Computed values

When orthorhombic Al4As3Sb [No. 25] is calculated with DFT-HSE06, the theoretical minimum vertical band gap is 1.509 eV.